Li2GeO3 (Cmc2_1, #36) (temperature: 1000) was studied in Boltzmann equation in r2SCAN, where its mean width of the phonons, as a share of their frequency, at 1000 K by the Boltzmann equation in r2SCAN equals 7.77 %.